Computed values

HfZrO4 (space group Pc), Zn migration by the interstitial mechanism, an ordered alloy, path: the lowest for long-range travel along one line, charge 0 by DFT (r2SCAN) (remark: not checked against measurements) -> migration barrier 1.69 eV